When tetragonal Ni3RhPt2 in P4/mmm, no. 123 is calculated with r²SCAN, the interband ε2 (0.5 eV) is 103, the interband ε2 (0.75 eV) is 52, the interband ε2 (1 eV) is 43, the interband ε2 (1.25 eV) is 36, the interband ε2 (1.5 eV) is 34 and the interband ε2 (2 eV) is 24.